Mg2PdF6 (P42/mnm) by r²SCAN => theoretical energy band gap 2.43 eV
MgSO4 (I41/a) by HSE => theoretical energy band gap 7.15 eV
rhombohedral CaPb2MgO6 (R-3, #148) by HSE => theoretical energy band gap 2.59 eV
monoclinic Te4S5 (C2, #5) by HSE => theoretical energy band gap 1.59 eV